Relaxed structures from a DFT study of interstitial O near the interface of HfO2/SiO2 on Si(110)

They can include metastable forms and reference structures, such as a clean host or a free molecule. Learned potentials proposed many of the starting structures, and made any amorphous part.

A periodic cell (H4Hf34O131Si122), relaxed in HSE06:
291
Lattice="10.8885 0 0 0 11.549 0 -0.6497 0.8591 35.8661" pbc="T T T"
Si 2.382 5.843 0.174
Si 2.529 9.847 0.234
Si 8.007 6.013 0.28
Si 1.158 7.897 0.319
Si 6.701 7.988 0.286
Si 6.747 3.976 0.375
Si 7.893 10.05 0.378
Si 2.59 2.132 0.49
Si 1.239 0.22 0.585
Si 6.487 0.389 0.559
Si 8.083 2.068 0.581
Si 1.101 3.928 0.558
Si 3.908 5.966 2.091
Si 5.29 7.909 2.2
Si 3.87 9.798 2.221
Si 5.338 4.078 2.292
Si 9.329 5.98 2.275
Si 10.713 7.915 2.29
Si 9.325 9.854 2.294
Si 5.161 0.204 2.423
Si 3.925 2.184 2.4
Si 10.766 0.168 2.474
Si 9.437 2.099 2.459
Si 10.689 4.059 2.464
Si 2.581 5.991 4.125
Si 6.653 4.075 4.238
Si 8.001 5.998 4.212
Si 1.178 7.893 4.216
Si 6.607 7.893 4.174
Si 2.559 9.794 4.203
Si 7.984 9.807 4.228
Si 1.242 0.186 4.326
Si 6.63 0.184 4.256
Si 7.974 2.119 4.283
Si 2.531 2.162 4.284
Si 1.199 4.094 4.324
Si 5.278 4.066 6.144
Si 3.906 5.981 6.103
Si 9.35 5.991 6.143
Si 5.273 7.892 6.11
Si 3.928 9.813 6.132
Si 5.27 0.2 6.158
Si 10.711 0.194 6.176
Si 3.928 2.139 6.167
Si 9.358 2.131 6.197
Si 10.712 4.071 6.232
Si 10.731 7.896 6.157
Si 9.35 9.811 6.158
Si 1.221 0.195 8.04
Si 7.98 5.987 8.048
Si 6.602 7.892 8.042
Si 6.624 0.205 8.074
Si 2.566 2.133 8.083
Si 7.991 2.132 8.12
Si 1.203 4.052 8.148
Si 6.63 4.054 8.069
Si 2.571 5.966 8.073
Si 1.222 7.904 8.067
Si 2.577 9.823 8.07
Si 7.967 9.811 8.075
Si 9.409 5.999 9.907
Si 10.693 11.731 9.877
Si 3.885 2.139 10.031
Si 9.399 2.124 10.025
Si 5.299 4.03 10.009
Si 3.908 5.934 10.038
Si -0.144 7.921 9.973
Si 5.239 7.888 9.963
Si 3.902 9.828 10.036
Si 9.347 9.819 9.982
Si 5.259 11.754 9.984
Si -0.169 4.074 10.076
Si 6.85 4.023 11.801
Si 8.081 5.999 11.795
Si 6.698 7.88 11.788
Si 1.117 11.736 11.762
Si 2.362 2.172 11.86
Si 1.235 7.871 11.882
Si 8.028 9.824 11.942
Si 6.662 11.768 11.855
Si 8.098 2.056 11.986
Si 2.537 5.943 11.991
Si 2.513 9.846 11.973
Si 1.022 4.073 12.13
Si 5.369 4.106 13.525
Si 5.149 0.438 13.607
Si 3.835 2.348 13.602
Si 5.381 8.009 13.688
Si 4.094 9.925 13.744
Si -0.141 11.712 13.707
Si 4.067 6.01 13.798
Si 9.271 5.993 13.798
Si -0.087 7.779 13.788
Si 9.481 9.686 13.845
Si 9.212 1.896 14.115
Si 10.431 3.99 14.142
O 1.22 11.867 14.679
H 5.875 0.684 14.854
H 8.281 6.204 14.891
O 6.339 8.337 14.983
O 3.297 2.79 15.131
O 5.636 3.967 15.192
O 0.82 7.784 15.192
O 3.51 5.482 15.289
O 8.736 9.335 15.282
O 8.25 1.475 15.416
O 3.848 9.711 15.37
O 0.232 4.228 15.649
Si 4.114 4.042 15.84
Si 7.264 9.235 15.947
O 6.845 10.797 16.126
Si 1.245 11.524 16.244
O 0.428 10.136 16.369
Si 7.623 0.585 16.64
Si 0.919 8.609 16.566
Si 3.436 9.902 16.897
O 2.686 11.339 16.935
O 0.497 1.122 17.034
Si -0.143 4.496 17.186
O 2.414 8.667 17.182
O 4.062 3.935 17.429
O 9.388 5.374 17.356
O 7.182 8.512 17.375
O 6.553 1.422 17.548
O -0.047 8.027 17.693
O 8.79 11.639 17.656
O 10.422 3.158 18.024
O 1.043 5.255 17.985
O 4.513 9.914 18.105
Si 0.487 1.929 18.404
Si 8.646 5.762 18.713
O 7.056 5.897 18.663
O 1.947 2.313 19.004
Si 6.534 1.821 19.125
O 8.986 7.339 19.157
Hf 6.863 7.948 19.204
Si 10.487 8.002 19.245
Hf 3.668 3.737 19.342
O 7.319 3.187 19.355
Hf 9.137 11.145 19.509
Si 1.238 5.529 19.59
O -0.099 1.028 19.656
O 4.786 7.923 19.695
Si 4.232 9.496 19.666
O 5.026 2.075 19.76
O 2.82 5.566 19.823
O 7.739 9.63 19.927
O 7.293 0.636 19.991
O 0.577 6.966 19.99
O 10.396 9.448 19.973
O 9.005 4.999 20.095
O 2.747 9.822 20.153
O 0.571 4.335 20.449
O 5.018 4.805 20.515
Hf 6.998 4.583 20.73
O 5.253 10.153 20.729
O 6.712 6.734 21.036
Hf 1.629 1.496 21.069
O 3.003 2.98 21.131
Hf 4.5 6.665 21.46
Hf 6.916 10.792 21.61
O 9.063 11.289 21.561
O 3.173 12.06 21.804
Hf 10.111 4.615 21.912
Hf 4.594 2.146 21.986
O 9.519 7.511 22.043
O 3.107 7.992 22.048
O 0.72 11.229 22.031
O 6.398 3.091 22.067
Hf 9.999 9.444 22.227
Hf 2.493 10.01 22.163
O 8.104 5.027 22.524
O 5.654 12.049 22.619
O 9.44 2.848 22.726
O 7.803 9.279 22.685
O 1.007 2.198 22.818
O 3.419 5.599 22.839
Hf 7.762 7.148 22.842
O 0.52 5.572 22.913
O 0.943 8.789 22.927
O 5.636 7.45 23.108
Hf 10.195 0.893 23.228
Hf 1.761 6.984 23.481
O 3.775 2.887 23.751
Hf 7.572 2.956 23.757
O 3.776 10.057 23.77
O 8.23 0.927 23.85
O 9.834 10.433 23.988
O 6.002 4.683 24.44
Hf 4.026 4.871 24.591
Hf 4.879 8.523 24.618
O 6.23 10.234 24.629
Hf 4.934 11.763 24.572
O 8.444 6.715 24.713
O 6.105 1.893 24.81
Hf 1.909 2.331 24.771
O 3.345 7.185 24.825
O 0.21 1.138 24.997
Hf 8.205 10.731 25.137
O 3.127 0.79 25.284
O 2.078 4.305 25.271
O 0.637 6.771 25.308
O 7.977 3.56 25.647
Hf 7.219 5.518 25.99
O 5.828 7.049 25.958
O 7.998 8.781 26.029
Hf 9.844 7.55 26.186
O -0.18 9.293 26.433
O 8.892 11.978 26.444
O 4.625 9.261 26.621
O 5.326 11.814 26.642
O 3.837 5.45 26.668
Hf 6.451 2.44 26.751
O 1.621 2.04 26.876
Hf 1.644 5.726 26.863
O 7.623 9.759 27.02
Hf -0.092 11.953 27.04
O 4.418 2.61 27.162
O 8.61 6.221 27.324
Hf 3.283 0.806 27.423
O 6.212 4.366 27.371
O 0.107 4.529 27.549
Hf 4.464 7.337 27.454
O 2.489 7.601 27.545
O 1.827 10.9 27.456
O 0.052 7.128 27.916
Hf 5.777 10.218 27.944
Hf 1.067 9.064 28.084
Hf 4.363 4.207 28.415
O -0.403 1.672 28.46
O 6.799 1.775 28.541
O 2.426 4.55 28.481
O -0.492 10.494 28.599
Hf 1.014 3.001 28.671
Hf 9.759 5.607 28.94
O 5.459 8.52 28.918
O 4.853 6.088 29.039
O 4.39 11.391 29.001
O 2.682 1.8 29.24
O 7.956 11.317 29.511
O 8.232 4.568 29.699
Si 7.288 1.19 29.948
Si 9.412 10.638 29.856
O 1.583 8.902 30.007
O 0.183 4.303 30.124
O 4.65 3.291 30.322
O 8.955 9.189 30.295
O 9.663 6.772 30.538
Hf 4.108 1.121 30.591
O 8.342 2.164 30.656
Hf 5.298 7.212 30.661
O 6.031 0.913 30.912
O 10.211 11.448 30.982
Si 8.158 3.727 31.064
O 7.151 7.48 31.15
Si 8.709 7.883 31.186
O 3.88 8.389 31.262
Si 2.276 8.477 31.395
O 0.381 2.284 31.634
Si 0.035 3.875 31.693
Si 5.171 4.035 31.717
O 4.793 5.579 31.717
O 6.77 3.895 31.861
O 1.734 7.03 31.904
O 9.374 4.094 32.092
O 3.254 11.777 32.107
Si -0.296 0.897 32.166
O 1.942 9.512 32.59
O 1.083 4.636 32.657
O 9.042 8.317 32.71
O 4.429 3.096 32.836
O 9.246 1.185 32.999
Si 2.231 11.006 33.102
O 0.815 11.775 33.107
Si 1.261 6.177 33.173
O -0.207 6.577 33.695
Si 9.571 7.667 34.067
Si 4.36 3.061 34.465
O 2.248 6.395 34.466
Si 8.948 1.187 34.569
O 2.704 10.9 34.666
O 8.378 6.917 34.859
O 8.172 11.359 34.949
O 5.041 1.697 35.028
O 8.135 2.523 34.994
O 2.82 3.07 34.954
O 5.121 4.409 34.968
H 5.153 8.83 34.959
O 10.249 8.813 34.99
O -0.514 1.275 35.276
H -0.501 4.603 35.297

A periodic cell (H4Hf34O131Si122, charge -2), relaxed in HSE06:
291
Lattice="10.8885 0 0 0 11.549 0 -0.6497 0.8591 35.8661" pbc="T T T"
Si 2.352 5.824 0.141
Si 2.512 9.797 0.197
Si 7.981 5.977 0.304
Si 1.112 7.869 0.309
Si 6.677 7.953 0.283
Si 6.726 3.945 0.394
Si 7.859 10.021 0.362
Si 6.457 0.366 0.546
Si 2.565 2.103 0.469
Si 1.079 3.902 0.535
Si 1.225 0.179 0.553
Si 8.066 2.031 0.555
Si 3.876 5.937 2.075
Si 5.262 7.879 2.192
Si 3.837 9.767 2.205
Si 5.307 4.046 2.299
Si 9.31 5.949 2.287
Si 10.688 7.886 2.291
Si 9.303 9.829 2.28
Si 5.133 0.172 2.413
Si 9.43 2.06 2.431
Si 3.894 2.15 2.389
Si 10.675 4.027 2.45
Si 10.766 0.13 2.461
Si 2.56 5.961 4.115
Si 6.608 0.154 4.243
Si 6.631 4.042 4.236
Si 7.977 5.967 4.215
Si 1.156 7.864 4.214
Si 6.584 7.864 4.163
Si 2.54 9.763 4.197
Si 7.965 9.779 4.217
Si 1.222 0.153 4.325
Si 2.51 2.129 4.279
Si 7.96 2.087 4.259
Si 1.177 4.062 4.315
Si 5.26 4.034 6.141
Si 3.886 5.951 6.094
Si 9.328 5.961 6.142
Si 5.256 7.862 6.101
Si 3.91 9.783 6.124
Si 5.254 0.17 6.151
Si 10.69 0.164 6.171
Si 3.908 2.108 6.161
Si 9.335 2.101 6.184
Si 10.692 4.04 6.224
Si 10.711 7.866 6.156
Si 9.327 9.782 6.151
Si 7.963 5.956 8.046
Si 6.583 7.862 8.034
Si 1.2 11.715 8.035
Si 2.548 2.103 8.077
Si 7.974 2.104 8.113
Si 1.183 4.022 8.141
Si 6.61 4.025 8.065
Si 2.553 5.937 8.068
Si 1.202 7.876 8.065
Si 2.559 9.795 8.062
Si 7.949 9.781 8.073
Si 6.604 11.725 8.07
Si 9.398 5.968 9.9
Si 10.675 11.702 9.873
Si 3.864 2.111 10.027
Si 9.38 2.095 10.02
Si 5.28 4.002 10.004
Si 3.888 5.907 10.034
Si -0.159 7.892 9.975
Si 5.219 7.862 9.953
Si 3.879 9.8 10.03
Si 9.328 9.79 9.983
Si 5.239 11.726 9.98
Si -0.18 4.043 10.075
Si 6.839 3.995 11.787
Si 8.067 5.974 11.782
Si 6.685 7.853 11.768
Si 1.093 11.707 11.761
Si 2.346 2.141 11.859
Si 1.216 7.838 11.887
Si 8.014 9.798 11.947
Si 6.641 11.738 11.851
Si 8.08 2.025 11.982
Si 2.526 5.916 11.996
Si 2.489 9.816 11.966
Si 1.005 4.046 12.135
Si 5.357 4.078 13.507
Si 5.132 0.399 13.609
Si 3.829 2.318 13.596
Si 5.383 7.991 13.675
Si 4.076 9.888 13.73
Si -0.162 11.701 13.71
Si 4.07 5.987 13.8
Si 9.247 5.979 13.789
Si -0.106 7.763 13.8
Si 9.466 9.668 13.862
Si 9.187 1.874 14.122
Si 10.394 3.971 14.145
O 1.202 11.894 14.656
H 5.872 0.594 14.855
H 8.241 6.186 14.864
O 6.366 8.364 14.92
O 3.294 2.772 15.11
O 5.637 3.931 15.159
O 0.787 7.783 15.201
O 3.521 5.449 15.279
O 8.748 9.285 15.29
O 3.848 9.638 15.342
O 8.24 1.457 15.411
O 0.176 4.215 15.639
Si 4.126 4.008 15.85
Si 7.268 9.206 15.974
O 6.896 10.783 16.128
Si 1.263 11.547 16.23
O 0.44 10.16 16.326
Si 0.893 8.626 16.577
Si 7.678 0.556 16.689
O 2.727 11.333 16.848
Si 3.438 9.878 16.875
O 0.572 1.159 17.036
Si -0.22 4.489 17.185
O 2.396 8.667 17.162
O 9.305 5.36 17.307
O 4.093 3.884 17.419
O 7.133 8.441 17.35
O 6.594 1.385 17.569
O 8.887 11.643 17.641
O -0.07 8.083 17.708
O 10.387 3.136 18.004
O 0.95 5.275 17.951
O 4.508 9.902 18.068
Si 0.517 1.966 18.42
O 7.012 5.956 18.646
Si 8.596 5.799 18.682
O 1.964 2.393 18.998
Si 6.583 1.837 19.145
O 8.981 7.362 19.131
O 7.294 3.249 19.284
Hf 6.869 8.01 19.273
Si 10.485 8.007 19.279
Hf 3.708 3.73 19.373
Hf 9.241 11.116 19.532
Si 1.202 5.493 19.566
O -0.03 1.042 19.657
O 2.785 5.5 19.717
O 4.766 7.932 19.682
Si 4.26 9.514 19.654
O 7.794 9.724 19.734
O 5.073 2.044 19.781
O 7.417 0.713 20.009
O 8.976 5.035 20.046
O 0.594 6.957 19.965
O 10.426 9.415 20.045
O 2.793 9.868 20.165
O 0.502 4.371 20.47
O 5.015 4.89 20.488
O 5.374 10.166 20.607
Hf 6.986 4.631 20.695
O 6.734 6.814 21.032
Hf 1.653 1.497 21.111
O 3.074 2.964 21.139
Hf 4.599 6.722 21.487
Hf 6.999 10.846 21.574
O 9.133 11.221 21.562
O 3.218 12.05 21.812
Hf 10.094 4.964 21.935
Hf 4.643 2.112 22.043
O 6.387 3.118 22.039
O 0.785 11.273 22.031
O 9.566 7.215 22.066
O 3.168 8.039 22.054
Hf 2.494 10.059 22.178
O 7.776 9.169 22.338
O 7.967 5.057 22.476
Hf 9.905 9.386 22.483
O 5.669 11.968 22.622
O 1.075 2.191 22.844
O 3.512 5.635 22.82
O 9.593 3.204 22.861
O 0.745 5.609 22.88
Hf 7.829 7.107 23.02
O 0.961 8.805 22.991
Hf 10.133 1.016 23.242
O 5.705 7.376 23.17
O 8.198 1.231 23.506
Hf 1.886 7.033 23.466
O 3.768 2.939 23.734
Hf 7.644 3.119 23.725
O 3.871 10.023 23.767
O 9.819 10.672 23.993
O 8.906 8.375 24.413
O 5.983 4.645 24.536
Hf 4.024 4.852 24.57
Hf 4.96 8.506 24.636
Hf 5.083 11.654 24.595
O 6.438 10.095 24.685
O 6.06 1.864 24.787
Hf 1.946 2.323 24.754
O 8.506 6.038 24.755
O 3.43 7.147 24.875
O 0.17 1.28 25.023
O 3.208 0.782 25.238
O 2.114 4.278 25.322
O 0.729 6.735 25.296
Hf 8.447 10.127 25.559
O 7.925 3.397 25.754
Hf 9.81 7.235 25.938
O 5.956 7.067 26.018
Hf 7.163 5.354 26.117
O 8.921 11.842 26.362
O 10.226 9.151 26.466
O 4.598 9.241 26.585
Hf 6.448 2.256 26.741
O 3.903 5.411 26.688
O 5.316 11.763 26.654
O 1.642 1.999 26.887
Hf 1.683 5.708 26.887
Hf -0.113 12.047 26.999
O 7.478 9.618 27.232
O 4.401 2.499 27.255
O 8.591 6.218 27.346
O 1.713 10.815 27.279
Hf 3.252 0.726 27.376
Hf 4.457 7.337 27.422
O 6.243 4.164 27.509
O 0.107 4.513 27.528
O 2.472 7.603 27.517
O 0.079 7.054 27.869
Hf 5.793 10.185 27.93
Hf 0.915 9.004 28.011
O -0.463 1.745 28.43
Hf 4.378 4.168 28.402
O 6.881 1.422 28.485
O 2.427 4.543 28.497
O -0.463 10.556 28.584
Hf 1.027 2.99 28.651
Hf 9.775 5.595 28.903
O 5.308 8.512 28.937
O 4.888 6.062 29.023
O 4.295 11.375 29.008
O 2.604 1.757 29.27
O 8.241 4.546 29.675
O 8.061 11.214 29.848
O 1.543 8.874 29.91
Si 9.56 10.624 29.932
Si 7.31 1.089 29.989
O 0.191 4.272 30.127
O 4.637 3.272 30.325
O 9.31 9.122 30.369
Hf 4.074 1.091 30.546
O 8.314 2.152 30.649
O 9.648 6.669 30.586
Hf 5.287 7.238 30.603
O 6.001 0.905 30.91
Si 8.15 3.714 31.034
O 7.162 7.608 31.011
O -0.442 11.442 31.004
Si 8.745 7.856 31.159
O 3.822 8.352 31.267
Si 2.221 8.486 31.316
O 0.417 2.303 31.731
Si 0.026 3.878 31.69
Si 5.171 4.043 31.69
O 4.813 5.59 31.705
O 6.769 3.897 31.851
O 1.643 7.067 31.883
O 9.36 4.067 32.088
O 3.266 11.775 32.134
Si -0.22 0.895 32.214
O 1.861 9.549 32.491
O 1.061 4.659 32.664
O 8.948 8.234 32.736
O 4.429 3.13 32.843
O 9.264 1.11 32.987
Si 2.24 10.987 33.089
Si 1.233 6.198 33.151
O 0.859 11.817 33.237
O -0.215 6.574 33.752
Si 9.523 7.63 34.079
Si 4.34 3.063 34.45
O 2.239 6.412 34.445
Si 8.907 1.148 34.538
O 2.727 10.777 34.655
O 2.8 3.061 34.947
O 8.362 6.852 34.901
O 8.123 11.323 34.925
O 5.008 1.692 35.03
O 8.077 2.483 34.952
O 5.086 4.403 35.003
H 5.132 8.782 34.956
O 10.175 8.795 35.011
O -0.599 1.26 35.327
H -0.538 4.559 35.291

A periodic cell (H4Hf34O131Si122, charge -1, net moment 1 μB), relaxed in HSE06:
291
Lattice="10.8885 0 0 0 11.549 0 -0.6497 0.8591 35.8661" pbc="T T T"
Si 2.34 5.829 0.13
Si 2.505 9.8 0.194
Si 7.97 5.981 0.294
Si 1.102 7.875 0.298
Si 6.663 7.956 0.276
Si 6.717 3.948 0.384
Si 7.845 10.023 0.354
Si 1.216 0.181 0.548
Si 6.446 0.37 0.542
Si 8.057 2.033 0.545
Si 2.55 2.107 0.461
Si 1.066 3.908 0.528
Si 3.866 5.941 2.065
Si 5.251 7.883 2.187
Si 3.828 9.773 2.203
Si 5.298 4.051 2.29
Si 9.298 5.955 2.28
Si 10.678 7.891 2.279
Si 9.294 9.835 2.272
Si 5.122 0.179 2.409
Si 9.422 2.065 2.424
Si 3.883 2.157 2.383
Si 10.665 4.032 2.445
Si 10.759 0.133 2.459
Si 2.553 5.965 4.105
Si 6.598 0.164 4.237
Si 6.621 4.048 4.228
Si 7.966 5.972 4.209
Si 1.148 7.87 4.197
Si 6.574 7.873 4.157
Si 2.532 9.768 4.192
Si 7.954 9.787 4.208
Si 1.213 0.16 4.324
Si 2.502 2.135 4.274
Si 7.953 2.093 4.251
Si 1.17 4.07 4.308
Si 5.247 0.179 6.146
Si 5.253 4.039 6.134
Si 3.879 5.958 6.085
Si 9.319 5.969 6.134
Si 5.247 7.869 6.098
Si 10.7 7.874 6.13
Si 3.901 9.795 6.121
Si 9.318 9.792 6.142
Si 10.682 0.172 6.17
Si 3.897 2.117 6.159
Si 9.328 2.111 6.177
Si 10.685 4.048 6.217
Si 7.956 5.96 8.041
Si 1.195 7.89 8.028
Si 6.576 7.872 8.029
Si 1.186 11.731 8.04
Si 2.539 2.113 8.078
Si 7.972 2.109 8.109
Si 1.172 4.036 8.138
Si 6.602 4.033 8.059
Si 2.544 5.947 8.056
Si 2.55 9.807 8.059
Si 7.942 9.789 8.065
Si 6.599 11.736 8.065
Si 9.386 5.984 9.899
Si -0.166 7.902 9.926
Si 10.669 11.705 9.886
Si 3.859 2.121 10.03
Si 9.365 2.112 10.029
Si 5.272 4.014 9.998
Si 3.877 5.921 10.023
Si 5.215 7.87 9.951
Si 3.875 9.817 10.026
Si 9.313 9.804 9.98
Si 5.238 11.735 9.975
Si 10.704 4.048 10.078
Si 6.828 4.035 11.78
Si 8.081 5.997 11.8
Si 1.21 7.862 11.817
Si 6.678 7.877 11.769
Si 1.073 11.712 11.786
Si 2.332 2.139 11.852
Si 6.636 11.755 11.852
Si 8.067 2.042 11.992
Si 2.511 5.913 11.983
Si 2.5 9.818 11.97
Si 8.025 9.807 11.962
Si 0.987 4.054 12.143
Si 5.35 4.079 13.504
Si 5.137 0.413 13.613
Si 3.8 2.335 13.598
Si -0.063 7.776 13.738
Si 5.399 7.977 13.693
Si -0.177 11.718 13.742
Si 4.02 6.013 13.805
Si 9.271 6.003 13.802
Si 4.076 9.902 13.759
Si 9.469 9.67 13.89
Si 9.153 1.893 14.135
Si 10.394 3.974 14.159
O 1.155 0.394 14.711
H 5.833 0.695 14.871
H 8.277 6.221 14.885
O 6.374 8.344 14.932
O 0.992 7.801 15.012
O 3.293 2.781 15.112
O 5.622 3.972 15.147
O 3.492 5.449 15.268
O 8.742 9.259 15.297
O 8.209 1.481 15.415
O 3.91 9.631 15.364
O 0.186 4.206 15.637
Si 4.115 4.021 15.862
Si 7.26 9.215 15.993
O 6.884 10.797 16.065
O 0.478 10.068 16.261
Si 1.245 11.491 16.264
Si 0.989 8.542 16.457
Si 7.66 0.552 16.693
O 2.733 11.306 16.826
Si 3.471 9.869 16.902
O 2.446 8.632 17.143
O 0.54 1.024 17.154
Si -0.205 4.46 17.198
O 9.311 5.311 17.319
O 4.095 3.899 17.422
O -0.019 7.801 17.423
O 7.105 8.493 17.382
O 6.59 1.364 17.597
O 8.876 11.608 17.604
O 10.398 3.09 17.978
O 0.991 5.21 17.95
O 4.53 9.937 18.091
Si 0.521 1.945 18.467
Si 8.613 5.807 18.683
O 7.032 5.984 18.66
O 1.975 2.387 19.007
O 9.037 7.38 19.039
Si -0.331 8.003 19
Si 6.609 1.83 19.177
O 7.301 3.258 19.279
Hf 6.916 8.04 19.328
Hf 3.719 3.74 19.392
O -0.281 9.52 19.458
Hf 9.308 11.073 19.489
Si 1.217 5.526 19.557
O -0.044 1.094 19.742
O 2.799 5.519 19.73
O 4.818 7.996 19.736
Si 4.348 9.594 19.705
O 5.089 2.046 19.796
O 0.626 7.022 19.841
O 7.897 9.697 19.788
O 7.48 0.732 20.039
O 8.978 5.067 20.067
O 2.876 9.923 20.217
O 0.499 4.433 20.483
O 5.024 4.908 20.477
O 5.501 10.251 20.592
Hf 6.992 4.636 20.693
Hf 1.669 1.515 21.133
O 6.753 6.808 21.056
O 3.083 2.987 21.151
Hf 4.583 6.727 21.486
O 9.278 11.046 21.551
Hf 7.111 10.948 21.668
O 3.228 12.064 21.828
O 6.372 3.119 22.029
Hf 10.086 4.948 21.969
Hf 4.639 2.097 22.051
O 9.544 7.202 22.107
O 3.145 8.034 22.062
O 0.828 11.327 22.105
Hf 2.496 10.068 22.208
O 7.725 9.174 22.402
O 7.963 5.022 22.493
Hf 9.84 9.319 22.68
O 5.629 11.954 22.652
O 1.07 2.231 22.846
O 3.5 5.63 22.822
O 9.584 3.164 22.91
O 0.726 5.614 22.906
Hf 7.792 7.077 23.031
O 0.948 8.809 23.017
Hf 10.157 0.98 23.199
O 8.141 1.125 23.183
O 5.678 7.347 23.178
Hf 1.887 7.03 23.48
Hf 7.629 3.039 23.69
O 3.78 2.925 23.753
O 3.865 10.004 23.787
O 9.787 10.705 24.087
O 8.904 8.384 24.432
O 5.985 4.613 24.53
Hf 4.027 4.842 24.569
Hf 5.062 11.631 24.609
Hf 4.964 8.488 24.654
O 6.429 10.081 24.739
O 6.138 1.794 24.789
Hf 1.932 2.327 24.756
O 8.504 6.047 24.763
O 3.425 7.136 24.89
O 0.142 1.293 25.01
O 3.192 0.779 25.241
O 2.113 4.28 25.321
O 0.723 6.74 25.314
Hf 8.416 10.123 25.648
O 7.935 3.364 25.721
O 5.961 7.049 26.018
Hf 9.805 7.22 25.967
Hf 7.169 5.314 26.104
O 8.871 11.874 26.379
O 10.188 9.142 26.498
O 4.585 9.22 26.597
O 3.914 5.394 26.689
O 5.288 11.751 26.669
Hf 6.473 2.221 26.752
O 1.625 1.998 26.884
Hf 1.687 5.704 26.893
Hf -0.134 12.063 26.993
O 4.412 2.486 27.243
O 7.464 9.63 27.318
O 1.693 10.817 27.274
Hf 3.236 0.728 27.378
O 8.586 6.188 27.35
Hf 4.457 7.317 27.429
O 6.266 4.128 27.51
O 0.109 4.517 27.535
O 2.469 7.589 27.534
O 0.067 7.056 27.884
Hf 0.909 9.007 28.025
Hf 5.746 10.181 27.957
O -0.474 1.756 28.425
Hf 4.389 4.151 28.394
O 6.872 1.379 28.502
O 2.435 4.532 28.496
O -0.471 10.574 28.584
Hf 1.025 2.994 28.654
Hf 9.77 5.588 28.916
O 4.908 6.041 29.025
O 5.272 8.501 28.951
O 4.269 11.368 29.022
O 2.601 1.761 29.267
O 8.235 4.542 29.687
O 1.549 8.887 29.916
Si 9.57 10.622 29.944
O 8.069 11.205 29.906
Si 7.303 1.071 30.012
O 0.188 4.265 30.135
O 4.64 3.264 30.325
O 9.341 9.109 30.361
Hf 4.064 1.093 30.553
O 9.642 6.657 30.602
Hf 5.285 7.228 30.607
O 8.3 2.149 30.659
O 5.988 0.892 30.925
Si 8.143 3.71 31.045
O 7.16 7.62 31
O -0.418 11.431 31.014
Si 8.744 7.857 31.153
O 3.822 8.341 31.283
Si 2.224 8.488 31.322
O 0.421 2.299 31.747
Si 0.021 3.872 31.698
Si 5.167 4.039 31.69
O 4.804 5.584 31.712
O 6.763 3.896 31.866
O 1.63 7.071 31.88
O 9.356 4.056 32.098
O 3.256 11.782 32.144
Si -0.213 0.889 32.222
O 1.862 9.547 32.503
O 1.051 4.66 32.673
O 8.938 8.241 32.733
O 4.418 3.124 32.841
O 9.264 1.102 32.987
Si 1.225 6.201 33.146
Si 2.237 10.987 33.097
O 0.855 11.815 33.261
O -0.217 6.583 33.762
Si 9.515 7.638 34.073
Si 4.327 3.063 34.444
O 2.235 6.416 34.442
Si 8.893 1.145 34.531
O 2.732 10.777 34.664
O 8.063 2.482 34.944
O 2.788 3.065 34.946
O 8.357 6.86 34.901
O 8.104 11.323 34.919
O 4.992 1.694 35.033
O 5.072 4.403 35.002
H 5.112 8.786 34.955
O 10.162 8.806 35.008
O -0.625 1.256 35.342
H -0.559 4.561 35.291
